Computed values

Crystal & Symmetry & Case & Theory & Remark & Result \\
\hline
FeTa$_2$B$_2$ & P4/mbm, no. 127 & - & PBEsol & - & density of states within about 0.4 eV of the Fermi level 0.466 states/eV per atom; spin polarisation near the Fermi level 39.59 %; largest spin moment on one atom 1.546 μB \\
HgAg$_2$SiS$_2$Se$_2$ & C2, no. 5 & - & HSE06 & - & computed widest gap near the Fermi level 1.229 eV; computed gap between filled and empty levels 1.229 eV \\
Fe5O8 & C2/m & (110) surface, 14.3 Å film & r2SCAN & - & mean distance to the nearest neighbour 1.882 Å; distance between the film's outermost nuclei 13.38 Å; shortest distance between two atoms 1.748 Å \\
Al$_7$ZnBa$_2$ & P$\bar{4}$m2, no. 115 & - & PBEsol & - & density of states within about 0.4 eV of the Fermi level 0.301 states/eV per atom \\
ordered WTe$_{0.75}$S$_{1.25}$ & Pm, no. 6 & - & vdW-DF2 & - & density of states within about 0.4 eV of the Fermi level 0.258 states/eV per atom \\
alpha-arsenic telluride & - & Au substituting for As (6-fold site), 1 of 12 replaced & rev-vdW-DF2 & - & substitution energy 0.51 eV \\
BiIn$_2$Mg & P4/mmm, no. 123 & neutral Bi monovacancy, 32-site supercell & HSE12s & - & density of states within about 0.4 eV of the Fermi level 0.435 states/eV per atom \\
Ni$_3$PtFe$_3$Mn(010) surface & Imm2, no. 44 & 9.0 Å thin film & r2SCAN & - & mean distance to the nearest neighbour 2.469 Å; distance between the film's outermost nuclei 7.994 Å; shortest distance between two atoms 2.371 Å \\
Cu2InSn & Pmmn & (100) surface, 8.1 Å film & r2SCAN & - & surface energy 0.97 J/m² \\
Sr2InSn & Fm-3m & neutral Sr vacancy, 32-atom cell, from the pure elements & r2SCAN & doubtful & formation energy 1.60 eV \\
Na2PbMnCl6 & R3 & - & PBEsol+U & - & computed widest gap near the Fermi level 3.513 eV; computed gap between filled and empty levels 3.513 eV \\
W$_2$TaCN$_2$ & P3m1, no. 156 & neutral N monovacancy (next to 3 Ta and 3 W), 24-atom supercell, referenced to the pure elements & WC & doubtful: it includes the strain energy of another functional's geometry & formation energy 3.42 eV \\
Au$_2$Ni$_4$Si$_7$(001) surface & C2/m, no. 12 & 22.4 Å thin film & r2SCAN & - & work function 4.93 eV \\
Sn$_3$Pt$_2$MgSr$_2$(010) surface & Cm, no. 8 & 11.1 Å thin film & r2SCAN+SOC & - & work function 3.75 eV \\
PdK$_5$O$_2$I & P4/mmm, no. 123 & Ba substituting for K (14-fold site), 1 of 20 replaced & LDA & doubtful: it includes the strain energy of another functional's geometry & substitution energy -0.60 eV \\
In$_3$Pd$_{12}$Sb & P4/mmm, no. 123 & neutral Pd monovacancy (site 1 of 5), 32-site supercell & r2SCAN & - & density of states within about 0.4 eV of the Fermi level 0.561 states/eV per atom \\
VNbI$_6$ & P$\bar{3}$1m, no. 162 & neutral interstitial Li atom, 24-site supercell & HISS & - & net spin moment of the cell 11 μB; largest spin moment on one atom 2.685 μB \\
CrIr4 & - & (110) film, about 8 Å thick ({210} on the underlying cubic axes), with Au for the outermost Ir & r2SCAN & - & net magnetic moment 0.49 μB per atom \\
Ni2SiO4 & Fd-3m & Mg substituting for Ni, 1 in 8 & r2SCAN+rVV10 & doubtful: it includes the strain energy of another functional's geometry & substitution energy -3.84 eV \\
KAuCdSe2 & P-1 & neutral Se vacancy, 30-atom cell, from the pure elements & PET-OMAD-S (machine-learned potential) & - & formation energy 1.81 eV \\
ordered Cd$_{0.8}$Zn$_{0.2}$S(010) surface & Imm2, no. 44 & 10.2 Å thin film & HSE06 & - & electron affinity 3.86 eV \\
Zr6ZnSb2 & P-62m & (10-10) surface, 6.6 Å film & r2SCAN & - & density of states within about 0.2 eV of the Fermi level 1.338 states/eV per atom \\
PbYb(101) surface & P4/mmm, no. 123 & 8.3 Å thin film & PBEsol & doubtful & density of states within about 0.2 eV of the Fermi level 1.898 states/eV per atom \\
ordered VPtS$_{0.5}$Se$_{3.5}$ & Pm, no. 6 & neutral S on the Se site (site 7 of 7), 24-site supercell & HSE12 & - & net spin moment of the cell 4 μB; largest spin moment on one atom 1.361 μB \\